Calculated properties

We ran G0W0@ωB97X-D3(BJ)//ωB97X-D3(BJ) on gaseous MnOCl (name: chlorooxomanganese) (remark: not checked against measurements; spin-contaminated) and found that its binding energy of occupied level 7 (counted from the highest, with levels of like energy grouped) is 12.4 eV, its binding energy of occupied level 8 (counted from the highest, with levels of like energy grouped) is 13.8 eV, its binding energy of occupied level 9 (counted from the highest, with levels of like energy grouped) is 14.1 eV, its binding energy of occupied level 10 (counted from the highest, with levels of like energy grouped) is 14.1 eV, its binding energy of occupied level 11 (counted from the highest, with levels of like energy grouped) is 14.2 eV and its binding energy of occupied level 12 (counted from the highest, with levels of like energy grouped) is 14.7 eV.
We ran G0W0@ωB97X-D3(BJ)//ωB97X-D3(BJ) on gaseous B(OEt) (name: ethoxoboron) and found that its binding energy of occupied level 7 (counted from the highest, with levels of like energy grouped) is 17.5 eV and its binding energy of occupied level 8 (counted from the highest, with levels of like energy grouped) is 18.6 eV.
When gaseous TaCl2(NMe2) (name: dichloro(dimethylamido)tantalum) is calculated with G0W0@ωB97X-D3(BJ)//ωB97X-D3(BJ) (remark: not checked against measurements; a ground state's spin is unsure; spin-contaminated), the binding energy of occupied level 7 (counted from the highest, with levels of like energy grouped) is 13.2 eV, the binding energy of occupied level 8 (counted from the highest, with levels of like energy grouped) is 13.6 eV, the binding energy of occupied level 9 (counted from the highest, with levels of like energy grouped) is 14.1 eV, the binding energy of occupied level 10 (counted from the highest, with levels of like energy grouped) is 14.8 eV, the binding energy of occupied level 11 (counted from the highest, with levels of like energy grouped) is 16.1 eV and the binding energy of occupied level 12 (counted from the highest, with levels of like energy grouped) is 16.4 eV.
When gaseous GeH2Et (name: ethyldihydridogermanium) is calculated with G0W0@ωB97X-D3(BJ)//ωB97X-D3(BJ) (remark: not checked against measurements), the binding energy of occupied level 7 (counted from the highest, with levels of like energy grouped) is 13.3 eV, the binding energy of occupied level 8 (counted from the highest, with levels of like energy grouped) is 14.6 eV, the binding energy of occupied level 9 (counted from the highest, with levels of like energy grouped) is 15.7 eV, the binding energy of occupied level 10 (counted from the highest, with levels of like energy grouped) is 17.1 eV, the binding energy of occupied level 11 (counted from the highest, with levels of like energy grouped) is 17.7 eV and the binding energy of occupied level 12 (counted from the highest, with levels of like energy grouped) is 20.6 eV.
We ran G0W0@ωB97X-D3(BJ)//ωB97X-D3(BJ) on gaseous ReO3Cl (name: chlorotrioxorhenium) (remark: not checked against measurements) and found that its binding energy of occupied level 7 (counted from the highest, with levels of like energy grouped) is 16.1 eV, its binding energy of occupied level 8 (counted from the highest, with levels of like energy grouped) is 16.4 eV, its binding energy of occupied level 9 (counted from the highest, with levels of like energy grouped) is 26.2 eV and its binding energy of occupied level 10 (counted from the highest, with levels of like energy grouped) is 30.0 eV.
When gaseous ZrCl3(OCH2CF3) (name: trichloro(2,2,2-trifluoroethoxo)zirconium) is calculated with G0W0@ωB97X-D3(BJ)//ωB97X-D3(BJ) (remark: not checked against measurements), the binding energy of occupied level 7 (counted from the highest, with levels of like energy grouped) is 13.3 eV, the binding energy of occupied level 8 (counted from the highest, with levels of like energy grouped) is 13.4 eV, the binding energy of occupied level 9 (counted from the highest, with levels of like energy grouped) is 15.3 eV, the binding energy of occupied level 10 (counted from the highest, with levels of like energy grouped) is 15.8 eV, the binding energy of occupied level 11 (counted from the highest, with levels of like energy grouped) is 16.1 eV and the binding energy of occupied level 12 (counted from the highest, with levels of like energy grouped) is 17.1 eV.
We ran G0W0@ωB97X-D3(BJ)//ωB97X-D3(BJ) on gaseous Pt(CO)2(PF3) (name: dicarbonyl(trifluorophosphine)platinum) (remark: not checked against measurements) and found that its binding energy of occupied level 7 (counted from the highest, with levels of like energy grouped) is 16.4 eV, its binding energy of occupied level 8 (counted from the highest, with levels of like energy grouped) is 17.1 eV, its binding energy of occupied level 9 (counted from the highest, with levels of like energy grouped) is 17.5 eV, its binding energy of occupied level 10 (counted from the highest, with levels of like energy grouped) is 18.8 eV, its binding energy of occupied level 11 (counted from the highest, with levels of like energy grouped) is 19.4 eV and its binding energy of occupied level 12 (counted from the highest, with levels of like energy grouped) is 19.5 eV.